DFT results

* zinc blende Zn0.67Mg0.33O with Li on 4.17% of the cation sites and compensating vacancies on 2.08% of the O sites, stress-free, one quasi-random Zn30Mg16Li2O47 cell: LDA (remark: not checked against measurements) lattice constant a 4.501 Å
* wurtzite-structure ZnO with 33.3% of its cation sites occupied by Mn, cell and ions relaxed to zero stress, single Zn32Mn16O48 SQS cell: r²SCAN+rVV10 (remark: not checked against measurements; an electronic state is unsure) lattice constant a 3.273 Å, lattice constant c 5.253 Å
* flat-constrained layered hexagonal Zn0.67Mg0.33O with 8.33% S substitution on the anion sublattice, cell and ions relaxed to zero stress, single Zn32Mg16O44S4 SQS cell: LDA (remark: not checked against measurements) lattice constant a 3.439 Å, lattice constant c 4.450 Å
* ZrO2:(Mg,W) in the polar Pca2₁ phase, on 6.25% and 6.25% of cation sites respectively, cell and ions relaxed to zero stress, single Zr28Mg2W2O64 SQS cell: PBEsol (remark: not checked against measurements) lattice constant a 5.247 Å, lattice constant b 5.028 Å, lattice constant c 5.058 Å